Simulation summary

Calculations on β-Ga2O3 (space group C2/m) (threefold (two tetrahedral Ga neighbors) O site) with r2SCAN yield a separation between the oxygen atom and each of its 2 nearest gallium atoms of 1.84 angstrom, a spring constant along the O–Ga axis for each of the 2 nearest Ga atoms of 13.1 eV/Å², an O–Ga distance (3rd nearest Ga atom) of 1.94 angstrom and an O–Ga bond-stretching force constant k (3rd closest Ga atom) of 6.0 eV/Å².